First-principles data

Cd2Ta2O7 (Fd-3m), +3% uniaxial strain along [110], other dimensions held
functional: GGA-PBEsol
average nearest-neighbour interatomic distance: 2.056 angstrom
d_min(Cd–first shell): 2.255 angstrom
d_max from Cd to its first coordination shell: 2.291 angstrom

PbSiC2 (P3m1), on the lattice of SnSiC2
functional: GGA-PBEsol
average nearest-neighbour interatomic distance: 1.932 angstrom
mean distance between the lead site and the 4 closest atoms: 2.153 angstrom